1. SiMe3(NHSiMe3) adsorbed on Ru(0001), with a quarter layer of O in hcp hollows (2×2), coverage 0.99 per nm², intact: r2SCAN+rVV10 adsorption-induced deformation energy of the surface 0.04 eV, adsorbate strain energy (distortion/interaction analysis) 0.19 eV, interaction term of the adsorption energy, with adsorbate and surface in their deformed geometries -1.61 eV, nonlocal vdW term of the adsorption energy -0.81 eV
2. Mo (space group Im-3m, #229), substrate-free layer, 1.1 nm thick, parallel to the (100) plane, 7-atomic-layer slab, ordered Cl adsorption on the top side at a coverage of 10.1 × 10¹⁴ atoms/cm²: RPBE on rescaled r2SCAN geometries (remark: not checked against measurements; the adsorbed atoms are so close that they probably repel and overlap) surface binding energy per adsorbed Cl atom with respect to ½ Cl2 (negative if favourable, not ZPE-corrected) -2.36 eV
3. 4H-SiC(0001) with each outermost Si capped by one OH, Al atom (bonded to 2 C and Cl, and to O of the surface) of intact adsorbed AlMe2Cl, areal coverage of 1.02 per square nanometer: r2SCAN on r2SCAN+rVV10 geometries (remark: an idealized termination) Q_Bader of Al (ground state) 2.33 e, Bader charge on core-ionised Al, counting the hole's positive charge 2.44 e, Bader electrons gained by the adsorbate upon core-hole creation (overestimates the charge transfer) 0.15
4. bare, unpassivated (100) TiN, N atom (bonded to 3 C, and to Ti of the surface) of intact adsorbed NEt3, areal coverage of 0.86 per square nanometer: PBEsol ΔSCF on r2SCAN+rVV10 geometries (remark: not checked against measurements; the hole is probably overscreened in this small cell) core-level N 1s binding-energy shift (relative to N bonded to 3 C in gaseous NEt3, after adding the adsorbate-free surface's work function) -0.46 eV
5. Chevrel-phase SnMo6Se8, relaxed using the r2SCAN functional: r2SCAN meta-GGA average carrier speed at the Fermi level 1.96 ×10⁵ m/s
6. Ge (space group Fd-3m, #227), 1/2[1-10](111) slip, shuffle-type slip plane: r2SCAN meta-GGA (remark: not checked against measurements) γus (normal and lateral relaxation) 1437 mJ/m², fractional slip displacement at the energy maximum, with lateral as well as normal relaxation 0.5
7. Si, Mg at a substitutional site (Mg_{Si}), charge 0, spin 1, about C3v symmetry, nucleus: Si with 3 Si at 2.33 Å and 1 Mg at 2.49 Å, 4.18 Å from the atom with the most spin: HSE06 hybrid DFT Voronoi spin population of the atom 0.007 electrons, l = 0 projected spin population in the atom's PAW sphere -0.001 electrons, atomic p spin population ρp (PAW sphere) 0.002 electrons, atomic d spin population ρd (PAW sphere) 0.002 electrons
8. amorphous InGaZnO4 of low density (5.24 g/cm³), Ga atom (with a share of the trapped electrons; neighbours O at 1.86, 1.89 and 1.91 Å; nearest metal Ga at 2.57 Å; 1.57 Å from the defect) at an O vacancy (charge 0; the missing O was bonded to 2 Ga and 1 Zn; nearest metals Ga at 1.4 Å, Ga at 1.6 Å, Zn at 2.2 Å, Ga at 3.3 Å and In at 3.3 Å): HSE06 on r2SCAN geometries (remark: such values missed their lab check; a learned potential made the glass; the sign means little, as η is near 1) ⁷¹Ga quadrupole coupling constant (C_Q) -18.9 MHz, EFG tensor asymmetry 0.91
9. gas-phase dissociative electron attachment e⁻ + SiH3Me → SiH2Me + H⁻: PBE0-D3(BJ)//ωB97X-D3(BJ) (remark: not checked against measurements) reaction threshold energy from thermochemistry at 0 K 3.15 eV
10. α-cristobalite SiO2(101) terminated by 4.9 non-geminal single silanol groups per nm², reaction O-GaEt2* + H2O + H2O → O-GaEt(OH)* + C2H6 + H2O (co-reactant's ligand exchange; following O-H* + GaEt3 → O-GaEt2* + C2H6; the grafted Ga is bonded to one O and one OH of the surface), lateral cell area of 1.63 nm²: RPBE//r2SCAN+rVV10 (remark: not checked against measurements) coadsorption energy of the two molecules prior to reaction (negative when bound) -0.87 eV, energy of the separated products relative to the separated reactants -0.86 eV, reaction energy ΔE, separated reactants → separated products, at the most favorable site found -1.32 eV, ΔE_rxn from the separated reactants to the adsorbed products, prior to desorption -0.72 eV, ΔE_des for release of both gas-phase products -0.13 eV
11. otherwise clean GaAs(110), reaction PH3(g) + CH3* → PH2* + CH4(g) (exchange with a surface group; the molecule's H atom bonds to the surface group's C atom, and the rest of the molecule stays on the surface) at a surface Ga atom, a neighbouring As bears H, 1.35 nm² cell: r2SCAN+rVV10 (remark: not checked against measurements) E_ads of the unreacted molecule (negative = bound) -0.90 eV, energy of the separated products relative to the separated reactants -0.71 eV, ΔE_rxn from the separated reactants to the adsorbed products, prior to desorption -0.94 eV, desorption energy of the gas-phase product 0.23 eV
12. Si0.5Ge0.5 (100) (2x1, H termination, 1 H/dimer atom), reaction Si-H* + Ti(OiPr)4 → Si-Ti(OiPr)3* + iPrOH (ligand exchange on a hydrogen-ended surface), lateral cell area of 1.22 nm²: r2SCAN+rVV10 (remark: crowded by its periodic images; one random arrangement of the alloy) d(H–O) at the TS (bond formed) 1.06 angstrom, d(Ti–Si) at the TS (bond formed) 3.62 angstrom, R(Si-H) in the transition-state geometry, bond broken 2.07 angstrom, R(Ti-O) in the transition-state geometry, bond broken 1.99 angstrom, minimum possible magnitude of the imaginary frequency at the saddle point 70 1/cm
13. HfZrO4 (space group Pc), Co on Hf's site, net spin 4 μB at charge +1 and 5 μB at charge 0, in a metastable form at charge +1: HSE06 hybrid DFT (remark: the same atoms are lower as another defect; may be a broken-symmetry spin state) ΔQ (+1/0) 3.09 amu^½ Å, maximum atomic displacement between charge states +1 and 0 0.15 angstrom
14. ferroelectric orthorhombic HfO2, Hf vacancy (V_{Hf}), charge -1, spin 1/2, about C1 symmetry, nucleus: Hf with 7 O at 1.98 to 2.27 Å, 4.59 Å from the atom with the most spin: DD-PBE0 on HSE06 geometries (remark: the state is in doubt; the electron may be partly the host's own) Voronoi spin population of the atom 0.000 electrons
15. free pair of neutral nitrogen and lutetium atoms, lowest electronic state found, unrestricted calculation: scalar-relativistic Hartree-Fock (remark: unlike r2SCAN's) net number of unpaired electrons at 1 Å 2, net number of unpaired electrons at 1.1 Å 2, net number of unpaired electrons at 1.2 Å 2, net number of unpaired electrons at 1.5 Å 2, net number of unpaired electrons at 1.6 Å 2
16. H interstitial close to the Ge(001)/GeO2 interface, within amorphous GeO2, 0.8 Å off interface 1, attached to 1 O in charge state q = +1, to 1 O in charge state q = -1: r2SCAN meta-GGA (remark: one site in one model; shallow levels aren't counted) stable charge state throughout the Ge band gap 1 e
17. step in which adsorbed CH3CH2OH and adsorbed F react to give adsorbed CH3CH2O and adsorbed HF on Ir(111): harmonic transition-state theory on optB88-vdW//rev-vdW-DF2 (remark: the same calculation in rev-vdW-DF2 missed its lab check on barriers) log10(k_rev/s⁻¹) at 300 °C, per site at unit coverages 12.9
18. amorphous In-Ga-Zn-O (In:Ga:Zn = 3:1:1), In atom (bonded to 6 O; 3.69 Å from the defect) at an O vacancy holding one H (charge +1; as H on metal; the missing O was bonded to 3 In; nearest metals In at 2.0 Å, In at 2.1 Å, In at 2.2 Å, In at 3.2 Å and Ga at 3.6 Å): HSE06 on r2SCAN geometries (remark: such values missed their lab check, which had only other elements; a learned potential made the glass) C_Q (e²qQ/h) of ¹¹⁵In -303 MHz
19. cleavage of the Ga–O bond of the gallium silicate cluster model Ga(OH)2(H2O)-OSi(OH)3 by OH⁻ in water, hydrolysis reaction, 3 additional explicit waters, etchant concentration 1 mol/L: r2SCAN-D4/SMD//B3LYP-D4 (remark: this method missed its lab check; the metal has fewer neighbors than in many solids, so may react far more easily than its film; the metal may hold too few waters; ωB97M-V's barriers on metals are below measured ones; forms with a further bridge, which can be much lower, were left out) free energy of activation ΔG_act (25 °C, max. rise from reactants or any prior minimum) 49.2 kJ mol⁻¹, base-10 logarithm of the per-bond Eyring rate in s⁻¹ at 25 °C and an etchant concentration of 1 mol L⁻¹ 4.2
20. H2PO4⁻-induced splitting of MoO2(OH)-OMoO2OH (MoO3 model cluster) at its Mo–O bond under aqueous conditions, extra explicit waters: 3, etchant: 1 M, path: new group binds to the metal first: B3LYP-D4/C-PCM (remark: this method missed its lab check; the vibrations don't confirm a saddle; the metal has fewer neighbors than in many solids, so may react far more easily than its film; the metal may hold too few waters; ωB97M-V's barriers on metals are below measured ones; forms with a further bridge, which can be much lower, were left out) rise in G at 25 °C evaluated between the same two points as the ωB97M-V barrier 32.3 kJ mol⁻¹
21. Cl-terminated Si(100)-(2×1) (one Cl per dimer atom) vs. a-SiO2 (4.1 OH/nm²), initial uptake of Mo(CO)6 with no inhibitor, precursor pressure of 10 Pa: transition-state theory on r2SCAN+rVV10 (no better than guessing on published processes) (remark: this method missed its lab check on sticking probabilities; first steps on ideal surfaces, not a film's selectivity; one patch of a glass that a learned potential made; the slab has a lower form; this approach missed its lab check on selectivity) log10(uptake rate on Cl-terminated Si / uptake rate on SiO2) at 150 °C -8.6, log10(uptake rate on Cl-terminated Si / uptake rate on SiO2) at 250 °C -6.6, log10(uptake rate on Cl-terminated Si / uptake rate on SiO2) at 350 °C -5.3
22. oxidative addition step from Ru(dmbd)(CO)2 and NH3 to RuH(dmbd)(NH2)(CO)2 (gas phase), dmbd: 2,3-dimethylbutadiene: transition-state theory with Eckart tunneling on ωB97M-V//ωB97X-D3(BJ) (remark: this method missed its lab check on rates; may be far slower at low pressure) log10 of the high-pressure-limit rate constant (cm³ molecule⁻¹ s⁻¹) at 100 °C -25.4, log10 of the high-pressure-limit rate constant (cm³ molecule⁻¹ s⁻¹) at 200 °C -23.0, log10 of the high-pressure-limit rate constant (cm³ molecule⁻¹ s⁻¹) at 300 °C -21.4, log10 of the high-pressure-limit rate constant (cm³ molecule⁻¹ s⁻¹) at 400 °C -20.2
23. bare, unpassivated (10-10) AlN, In atom (in CH3In; bonded to C, and to 2 N of the surface) of reacted InMe3 (split into CH3In (on N) and 2 × CH3 (on Al)), areal coverage of 1.08 per square nanometer: PBEsol ΔSCF on r2SCAN+rVV10 geometries (remark: not checked against measurements; other products may be lower) binding-energy shift ΔEB of the In 3d5/2 peak from In with 3 C neighbours in trimethylindium vapour -0.33 eV
24. free-standing (101) slab of polar orthorhombic (Pca21) ZrO2 with 6 cation layers, c as the polar axis, unpassivated: PBEsol on r2SCAN+rVV10 geometries (remark: not checked against measurements; it may have no barrier to the lower form; only metastable) vacuum level of the positively polarized surface relative to the negatively polarized surface -1.37 eV